Computed values

- RbKCu2Se2 in P-3m1: DFT-HSE06 magnetic moment per atom 0.00 Bohr magnetons per atom
- Ca2PbO4 in Fd-3m: DFT-r2SCAN magnetic moment per atom 0.00 Bohr magnetons per atom